Simulation summary

Calculations on a surface Hf atom (bonded to 4 O and 2 F, and to P of the adsorbate; 1.0 Å below the adsorbate-free surface's top heavy atom) beside intact adsorbed PH3 on fluorinated monoclinic HfO2(001), with 7.6 bridging F per nm² (coverage 0.95 per nm²) with HSE06 ΔSCF on r²SCAN+rVV10 geometries (remark: its lab check passed, but had no case like this; one of several forms of this termination; the surface is metastable, as it has a lower form; its calibration, in a metal, may not carry over; less sure for a transition metal in a compound) yield an E_B(Hf 4f7/2) (adsorbate-free surface E_vac = 0, calibrated to one experimental line) of 22.59 eV.